Computed values

HfTa2Nb3N6 [P-6m2, no. 187] by r2SCAN meta-GGA => cell volume per atom 11 Å³ per atom
YZrIr2Al [I-4m2, no. 119] by HSE06 hybrid DFT => cell volume per atom 20 Å³ per atom
Mg2Zn2SeS3 [C2] by DFT-LDA => cell volume per atom 21 Å³ per atom
V3MoSi2 [Fmm2, no. 42] by r2SCAN+SOC => cell volume per atom 13 Å³ per atom